First-principles data

Crystal	Case	Theory	Remark	Result
gas-phase reaction RuHBr2 → RuBr + HBr	-	ωB97M-V//PBE0-D3(BJ)	not checked against measurements; unsure, as CCSD(T) disagrees; spin-orbit coupling is treated only roughly	ΔH_rxn at 298 K 185.5 kJ/mol; G(products) − G(reactants) at 298 K and 1 bar 149 kJ/mol; G(products) − G(reactants) at 500 K and 1 bar 123 kJ/mol; G(products) − G(reactants) at 700 K and 1 bar 97 kJ/mol
gas-phase oxidative addition Mo(CH2CHCH2)Cp(CO) + NH3 → MoH(CH2CHCH2)(NH2)Cp(CO)	-	PBE0-D3(BJ)//ωB97X-D3(BJ)	the same calculation in ωB97M-V missed its lab check on transition metals' reaction enthalpies	ΔrH(298 K) -10.2 kJ/mol
gas-phase reaction Ti(OMe)3(OEt) → TiH(OMe)3 + MeCHO	-	r²SCAN-D4//PBE0-D3(BJ)	not checked against measurements	ΔH_rxn at 298 K 220.5 kJ/mol
gas-phase reaction GaMe2Cl + NH3 → GaMeCl(NH2) + CH4	-	ωB97M(2)//PBE0-D3(BJ)	not checked against measurements	ΔH_rxn at 298 K -54.1 kJ/mol
bimolecular gas-phase exchange SiH2Cl2 + SiH2I2 → SiHCl2I + SiH3I	-	ωB97M-V//ωB97X-D3(BJ)	not checked against measurements	ΔrH(298 K) 0.6 kJ/mol; ΔG_rxn (100 °C, 1 bar) -0.3 kJ/mol; ΔG_rxn (200 °C, 1 bar) -0.6 kJ/mol; ΔG_rxn (300 °C, 1 bar) -1.1 kJ/mol; ΔG_rxn (400 °C, 1 bar) -1.5 kJ/mol
the gas-phase reaction HfCpCl3 + SiF(OH)(OSiH3)2 → Hf(OSiF(OSiH3)2)CpCl2 + HCl	second reactant: a molecular model of a silanol beside a fluoride; surface modeled: silica	PW6B95-D3(BJ)//ωB97X-D3(BJ)	not checked against measurements	ΔrH(298 K) -10.6 kJ/mol
gas-phase reaction Nb(NtBu)(NEt2)3 + HF → Nb(NtBu)F(NEt2)2 + HNEt2	-	r²SCAN-D4//PBE0-D3(BJ)	not checked against measurements	ΔH_rxn at 298 K -105.2 kJ/mol
the gas-phase reaction SnBr4 + H2S → SnBr3(SH) + HBr	-	r²SCAN-D4//PBE0-D3(BJ)	not checked against measurements	ΔH_rxn at 298 K 34.2 kJ/mol
gas-phase reaction CH2F2 → CHF + HF	-	r²SCAN+rVV10//PBE0-D3(BJ)	not checked against measurements	ΔrH(298 K) 342.7 kJ/mol
gas-phase reaction Al(CH3CH(CH3)O)(C2H5)2 → Al(CH3CH(CH3)O)(C2H5) + C2H5	-	r²SCAN+rVV10//PBE0-D3(BJ)	not checked against measurements	ΔrH(298 K) 288.5 kJ/mol
the gas-phase reaction Mg(EtCp)2 + H2O → Mg(EtCp)(OH) + EtCpH	-	PBE0-D3(BJ)	not checked against measurements	ΔH_rxn at 298 K 43.6 kJ/mol; reaction entropy change at 298 K, 1 bar 63 J/(mol K)
the gas-phase silylation SiCl(CH3)3 + Si2H6 → CH3SiCl(CH3)SiH3 + SiH3CH3	-	r²SCAN-D4//ωB97X-D3(BJ)	not checked against measurements	ΔrH(298 K) 15.9 kJ/mol
the gas-phase reaction Ge(NEtMe)4 + H2O → Ge(NEtMe)3(OH) + HNEtMe	-	r²SCAN-D4//PBE0-D3(BJ)	not checked against measurements	ΔH_rxn at 298 K -24.1 kJ/mol
gas-phase reaction MoCl5 + Si(OH)(OSiH3)3 → Mo(OH)Cl4 + SiCl(OSiH3)3	second reactant: a molecular model of a lone silanol; surface modeled: silica	r²SCAN-D4//ωB97X-D3(BJ)	not checked against measurements	ΔrH(298 K) 4.0 kJ/mol
gas-phase reaction SiH3(NEt2) → SiH4 + EtN=CHMe	-	PBE0-D3(BJ)	not checked against measurements	ΔH_rxn at 298 K 119.0 kJ/mol; reaction entropy change at 298 K, 1 bar 147 J/(mol K)
gas-phase reaction ScMe3 + NH3 → ScMe2(NH2) + CH4	-	CCSD(T)//PBE0-D3(BJ)	not checked against measurements	ΔH_rxn at 298 K -131.2 kJ/mol